LDA run on CaMgCu4Si2Se6Te2 [Cm] (remark: doubtful: it includes the strain energy of another functional's geometry) finished: MgCu2SiSe3Te–CaCu2SiSe3Te mixing energy (Cm endmembers as reference) = 8.563 meV/atom